* V3Rh2Ir [Ima2]: r²SCAN heat of formation -0.5 eV/atom
* SrTaO2N [Ama2]: r²SCAN 5d orbital population per Ta atom (occupied states) 2.5, mean energy of the filled tantalum 5d states measured from the valence band edge -4.32 eV, 2p orbital population per O atom (occupied states) 5.1, mean energy of the filled oxygen 2p states measured from the valence band edge -3.71 eV, 2p orbital population per N atom (occupied states) 4.3, mean energy of the filled nitrogen 2p states measured from the valence band edge -2.36 eV
* AgSb<sub>2</sub> [P-3m1]: r2SCAN+rVV10 electric field gradient V<sub>zz</sub> at Ag -0.64 ×10²¹ V/m², η of the EFG at Ag 0.00, electric field gradient V<sub>zz</sub> at Sb 0.78 ×10²¹ V/m², η of the EFG at Sb 0.00, magnitude of the Sb quadrupole coupling constant 10.2 MHz, highest NQR transition frequency for Sb 3.05 MHz
* Y(SO4)(OH) [P21/c]: r²SCAN m<sub>h</sub> at 12° to [100] 6.3 m_e, m<sub>h</sub>* (∥ b) 6.9 m_e, effective hole mass along a direction tilted 12° from the normal to the a–b plane 13 m_e
* Cs<sub>3</sub>CrF<sub>7</sub> [Pbam]: r2SCAN+U shifted to the HSE06 gap long-wavelength refractive index 1.56, ε<sub>∞</sub> 2.45, index of refraction n for 589 nm light 1.58, birefringence Δn at long wavelengths 0.006, 589 nm birefringence 0.006, direct absorption onset at α = 1 μm⁻¹ 4.80 eV
* CoSO4 [Pnma]: r2SCAN+U magnetic moment per atom 0.0 μB per atom
* Zr<sub>2</sub>FeZn [P4/mmm]: r²SCAN magnetic moment per atom 0.1 μB per atom
* CsGeTaS5 [P-1]: r2SCAN+rVV10 pressure derivative of the band gap -141 meV/GPa, calculated slope of E<sub>g</sub> versus the natural logarithm of volume 2.56 eV, calculated volume deformation potential of the minimum direct band gap 2.34 eV, modulus of hydrostatic compression 18.1 GPa